r2SCAN+SOC run on La4YGa5 in P4/mmm, (101) surface, 14.4 Å film finished: density of states within about 0.2 eV of the Fermi level = 0.653 states/eV per atom
PBEsol run on TiAlN₂ in R3̄m, rhombohedral, (112̄0) face, slab thickness = 7.2 Å finished: density of states within about 0.2 eV of the Fermi level = 0.397 states/eV per atom
LDA run on RhPdZnAl in P4mm, tetragonal, (110) face, slab thickness = 6.4 Å finished: density of states within about 0.2 eV of the Fermi level = 0.390 states/eV per atom
optB88-vdW run on Nb₇Mo in I4/mmm, tetragonal finished: density of states within about 0.2 eV of the Fermi level = 1.319 states/eV per atom
r2SCAN+SOC run on LaAg₂Zn in R3̄m, rhombohedral finished: density of states within about 0.2 eV of the Fermi level = 0.697 states/eV per atom, mean Fermi velocity = 4.872 10⁵ m/s
PBEsol run on La3Cu2Zn7 in C2/m, (100) surface, 4.4 Å film finished: density of states within about 0.2 eV of the Fermi level = 1.039 states/eV per atom
HSE06 run on Ti₅Ru₄Cu in P4/m, tetragonal, (110) face, slab thickness = 14.4 Å finished: density of states within about 0.2 eV of the Fermi level = 0.459 states/eV per atom
PBEsol run on RuCu2Al3 in P4/mmm finished: density of states within about 0.2 eV of the Fermi level = 0.197 states/eV per atom, shear modulus (Hill average) = 83.15 GPa, Young's modulus (Hill average) = 211.8 GPa, elastic constant C11 = 240.0 GPa, elastic constant C12 = 130.2 GPa, elastic constant C13 = 109.6 GPa
HSE06 run on ZrWO4 in I41/amd, (110) surface, 7.0 Å film finished: density of states within about 0.2 eV of the Fermi level = 0.235 states/eV per atom
r2SCAN+rVV10 run on RhNiP in P-62m, (10-10) surface, 20.4 Å film finished: density of states within about 0.2 eV of the Fermi level = 0.496 states/eV per atom
TM run on Ti₂W in P2₁/m, monoclinic finished: density of states within about 0.2 eV of the Fermi level = 1.385 states/eV per atom
HSE06 run on Cr₄InAlC₂ in P6̄m2, hexagonal finished: density of states within about 0.2 eV of the Fermi level = 0.323 states/eV per atom
r2SCAN run on BaIrGe in P4/nmm, tetragonal, (100) face, slab thickness = 6.3 Å finished: density of states within about 0.2 eV of the Fermi level = 0.438 states/eV per atom
BEEF-vdW run on Au₆AgIn₂, slab cut parallel to the (100) plane, thickness ≈ 9 Å finished: density of states within about 0.2 eV of the Fermi level = 0.329 states/eV per atom
PBEsol run on Sc₂HfCu, slab cut parallel to the (110) plane, about 9 Å thick, orientation given in the ordered crystal's axes, with silver in place of the outermost copper finished: density of states within about 0.2 eV of the Fermi level = 1.200 states/eV per atom
optB86b-vdW run on Rh₈Cu in I4/mmm, tetragonal, (110) face, slab thickness = 11.3 Å finished: density of states within about 0.2 eV of the Fermi level = 1.723 states/eV per atom
PBEsol run on YFeGe2 in R-3m, (11-20) surface, 8.0 Å film (remark: not the ground state; doubtful) finished: density of states within about 0.2 eV of the Fermi level = 0.907 states/eV per atom, spin polarisation near the Fermi level = 1.90 %, largest spin moment on one atom = 2.233 μB
LDA run on Tc₂P₃, slab cut parallel to the (100) plane, roughly 10 Å in thickness, outermost P sites occupied by As finished: density of states within about 0.2 eV of the Fermi level = 0.618 states/eV per atom
HSE12s run on BaMg5Pt2 in Immm finished: density of states within about 0.2 eV of the Fermi level = 0.472 states/eV per atom
r2SCAN run on Sr₂IrGa₂ in C2/m, monoclinic finished: density of states within about 0.2 eV of the Fermi level = 0.605 states/eV per atom, shear modulus (Hill average) = 17.42 GPa, Young's modulus (Hill average) = 46.47 GPa, Poisson's ratio (Hill average) = 0.334, longitudinal speed of sound in a polycrystal = 3.262 km/s, transverse speed of sound in a polycrystal = 1.629 km/s
HSE06 run on Ta₄MoC₄ in I4/m, tetragonal, (100) face, slab thickness = 10.4 Å finished: density of states within about 0.2 eV of the Fermi level = 0.332 states/eV per atom
r2SCAN run on LaAg₂Sn in P6₃/mmc, hexagonal finished: density of states within about 0.2 eV of the Fermi level = 0.680 states/eV per atom
PBEsol run on Ti₂NbIn in P4/mmm, tetragonal, (110) face, slab thickness = 7.1 Å finished: density of states within about 0.2 eV of the Fermi level = 1.244 states/eV per atom
PBEsol run on CoSi in Pnma, (100) surface, 5.3 Å film finished: density of states within about 0.2 eV of the Fermi level = 0.891 states/eV per atom, spin polarisation near the Fermi level = -34.66 %, largest spin moment on one atom = 0.881 μB
r2SCAN run on MgMnSi in P4/nmm, tetragonal, (100) face, slab thickness = 9.5 Å finished: density of states within about 0.2 eV of the Fermi level = 0.479 states/eV per atom, spin polarisation near the Fermi level = -10.09 %, largest spin moment on one atom = 3.694 μB
PBEsol run on HfTa₂Ge₂ in P4/mbm, tetragonal, (100) face, slab thickness = 3.5 Å finished: density of states within about 0.2 eV of the Fermi level = 1.321 states/eV per atom
HISS run on ScGeO, slab cut parallel to the (100) plane, about 7 Å thick, orientation given in the ordered crystal's axes, with lanthanum in place of the outermost scandium (remark: doubtful) finished: density of states within about 0.2 eV of the Fermi level = 0.233 states/eV per atom
LDA run on RuAl₈ in I4/mmm, tetragonal, (100) face, slab thickness = 12.6 Å finished: density of states within about 0.2 eV of the Fermi level = 0.424 states/eV per atom
PBEsol run on ZrTi₂Fe₃ in P4/mmm, tetragonal, (110) face, slab thickness = 8.4 Å finished: density of states within about 0.2 eV of the Fermi level = 0.905 states/eV per atom, spin polarisation near the Fermi level = -35.80 %, largest spin moment on one atom = 1.290 μB
vdW-DF-C09 run on Hf₃ZnO in Cmcm, orthorhombic, (110) face, slab thickness = 9.6 Å finished: density of states within about 0.2 eV of the Fermi level = 0.903 states/eV per atom
PBEsol run on RuO2 in C2/m, (110) surface, 9.0 Å film finished: density of states within about 0.2 eV of the Fermi level = 0.514 states/eV per atom
SG4 run on La8PdSn2 in C2/m, (001) surface, 19.3 Å film finished: density of states within about 0.2 eV of the Fermi level = 1.086 states/eV per atom